Calculations on a surface Ir atom (bonded to 9 Ir, and to Cl of the adsorbate; level with the adsorbate-free surface's top heavy atom; one of 6 alike) beside the adsorbed product of the step SiH2Cl* → SiH2* + Cl* (earlier: SiH2Cl2 dissociates at its bond to Cl) on bare Ir(111) (coverage 0.98 per nm²) with r2SCAN ΔSCF on r2SCAN+rVV10 geometries (remark: its lab check passed, but had no case like this; one H had left the Si atom beforehand, which the equation doesn't show; the product may have lower forms) yield a core-level Ir 4f7/2 binding energy (from the Fermi level, calibrated to one measured line) of 60.44 eV, a core-level Ir 4f7/2 binding-energy shift (relative to the substrate's own line) of -0.37 eV, an initial-state part of the Ir 4f7/2 shift (relative to the substrate's own line) of -0.35 eV and a final-state (screening) part of the Ir 4f7/2 shift (relative to the substrate's own line) of -0.02 eV.